Simulation summary

r²SCAN run on ordered In0.6Ga0.4Sb in Cm, neutral Sb vacancy (next to 1 Ga and 3 In), 30 atoms/cell finished: average outward relaxation of the first-neighbor shell around the defect = -0.298 Å, maximum host-atom displacement Δr_max = 0.936 Å
HISS run on Cd4HgS4Te (010) surface in Cm, film thickness 4.2 Å finished: electron affinity (EA) = 3.41 eV
MACE-MPA-0 (machine-learned potential) run on Ca2MgNi2 in P4/mbm, neutral Ni vacancy, vs. pure elements, 30 atoms/cell finished: formation enthalpy = 0.28 eV
HSE run on FeRhPd (110) surface in P4/nmm, film thickness 3.8 Å (remark: doubtful: it includes the strain energy of another functional's geometry) finished: surface energy γ = 1.79 J/m^2
PET-OMat-S (machine-learned potential) run on Ru5Co2 in R-3m finished: volume per atom = 13.1 Å3/atom
MS0 run on In3Ga3Al2P8 in Pmm2, neutral Al vacancy (site 1 of 2), 64-atom cell, from the pure elements (remark: doubtful: it includes the strain energy of another functional's geometry) finished: formation enthalpy = 5.83 eV
OFR2 run on NiAuSnSb in P3m1, (11-20) surface, 6.2 Å film finished: work function φ = 4.58 eV
MS1 run on Rb2LiCrBr6 in P-3m1, (10-10) surface, 12.6 Å film finished: maximum spin magnetic moment on a single atom = 2.958 μ_B